- low-density amorphous InGaZnO$_4$ (5.24 g/cm³), O atom (bonded to 3 In at 2.03 to 2.09 Å), defect-free, quenched sample 6: r2SCAN (remark: such values missed their lab check; a learned potential made the glass) oxygen-17 quadrupolar coupling C_Q 5.70 MHz, quadrupole asymmetry parameter η 0.45